{"compound": "CdNaRbO2", "space_group": "C2/m", "method": "DFT-PBEsol", "harmonic mean of the directional hole effective masses [mₑ]": 1.004, "G_H [GPa]": 20.20, "Hill-averaged Young's modulus [GPa]": 51.35, "Poisson's ratio (Hill)": 0.271, "polycrystalline longitudinal sound velocity [km s⁻¹]": 3.684}
{"compound": "ZnSb2S", "space_group": "R3m", "method": "PBEsol+D3", "remark": "doubtful: the gap is so narrow that the bands may be inverted", "harmonic mean of the directional hole effective masses [mₑ]": 0.154}
{"compound": "Al3GaSb3As", "space_group": "Pm", "method": "HLE17", "harmonic mean of the directional hole effective masses [mₑ]": 0.159}
{"compound": "Ga4Ba2Se3STe4", "space_group": "Pm", "method": "DFT-PBEsol", "harmonic mean of the directional hole effective masses [mₑ]": 0.576, "G_H [GPa]": 15.78, "Hill-averaged Young's modulus [GPa]": 39.73, "maximum phonon frequency at Γ (simulation cell) [cm^-1]": 326.6, "E_mix (ref. BaGa2Se2Te2 and BaGa2S2Te2, both Cccm) [meV atom⁻¹]": -0.204, "Poisson's ratio (Hill)": 0.259}
{"compound": "ZnCdSi2P4", "space_group": "I-4", "method": "DFT-r2SCAN", "harmonic mean of the directional hole effective masses [mₑ]": 0.352}
{"compound": "Mn2MgSe2Te", "space_group": "Imm2", "method": "DFT (LDA)", "remark": "not the ground state; doubtful: the gap is so narrow that the bands may be inverted", "harmonic mean of the directional hole effective masses [mₑ]": 0.256}
{"compound": "Sn3TiSSe7", "space_group": "P3m1", "method": "r²SCAN+D3(BJ)", "harmonic mean of the directional hole effective masses [mₑ]": 0.189}
{"compound": "KMgBN2", "space_group": "I-4m2", "method": "EV93", "remark": "doubtful", "harmonic mean of the directional hole effective masses [mₑ]": 3.085}
{"compound": "Be3Ba3AsP2H3", "space_group": "R3", "method": "r²SCAN+D3(BJ)-ATM", "harmonic mean of the directional hole effective masses [mₑ]": 1.928, "maximum phonon frequency at Γ (simulation cell) [cm^-1]": 1530}
{"compound": "CaSrO2", "space_group": "R-3m", "method": "WC", "harmonic mean of the directional hole effective masses [mₑ]": 0.831}
{"compound": "In3ScZn2O8", "space_group": "R-3m", "method": "r²SCAN+D3(BJ)-ATM", "harmonic mean of the directional hole effective masses [mₑ]": 1.308}
{"compound": "KHI2", "space_group": "I4/mcm", "method": "DFT-PBEsol", "harmonic mean of the directional hole effective masses [mₑ]": 0.697, "G_H [GPa]": 5.69, "Hill-averaged Young's modulus [GPa]": 14.51, "single-crystal elastic constant C11 [GPa]": 22.21, "single-crystal elastic constant C12 [GPa]": 11.63}
{"compound": "AlGa2ScN4", "space_group": "P2/m", "method": "DFT (LDA)", "remark": "doubtful", "harmonic mean of the directional hole effective masses [mₑ]": 0.599}
{"compound": "TlGaMgSe2Te2", "space_group": "C2", "method": "DFT-r2SCAN", "remark": "doubtful", "harmonic mean of the directional hole effective masses [mₑ]": 0.197}
{"compound": "GaScY2N4", "space_group": "Pmmm", "method": "SCAN+rVV10", "harmonic mean of the directional hole effective masses [mₑ]": 0.357}
{"compound": "VScBa2O6", "space_group": "Fm-3m", "method": "DFT (LDA)", "remark": "doubtful", "harmonic mean of the directional hole effective masses [mₑ]": 1.313}